Compound	System	Functional	Remark	Quadrupole coupling C_Q of ¹⁷O [MHz]
amorphous InGaZnO4 of low density (5.53 g/cm³)	O atom (bonded to 3 In and 1 Zn; 2.88 Å from the defect) at an O vacancy holding one H (charge -1; as H on metal; the missing O was bonded to 3 In and 1 Ga; nearest metals Ga at 2.0 Å, In at 2.2 Å, In at 2.3 Å, In at 2.7 Å and In at 3.0 Å)	LAK on r2SCAN geometries	such values missed their lab check; a learned potential made the glass; metals trap two of the electrons, and in HSE06 such forms are almost never as stable as charge +1	1.33